Simulation summary

Measurements on ZrO2 (tetragonal, P42/nmc) find a mean surface energy of 0.9 J/m² (powder, nanostructure, surface enthalpy, nanocrystalline, area from XRD crystallite size, oxide melt solution calorimetry). We ran SevenNet-0 (machine-learned potential) on the (100) surface of ZrO2 (space group P42/nmc) (5.4 Å film) and found that its surface energy σ is 1.45 J/m2.

When the orthorhombic TiSnO4 (010) surface (space group Cmmm, no. 65) (d_slab = 13.4 Å) is calculated with MACE-MPA-0 (machine-learned potential), the surface energy σ is 0.72 J/m2.

We ran SevenNet-0 (machine-learned potential) on the rhombohedral CuYOS (11-20) surface (space group R3m, no. 160) (d_slab = 5.7 Å) and found that its surface energy σ is 0.76 J/m2.

In experiments on SiO2 (amorphous), the mean surface energy is 0.27 J/m² (surface enthalpy). When the rutile-type SiO2 (100) surface (d_slab = 8.5 Å) is calculated with PBE, the surface energy σ is 0.95 J/m2.